AlN (aluminum nitride), 2D slab by PBE+D3 => Γ-point frequency of the computational cell's topmost phonon branch 863.5 cm-1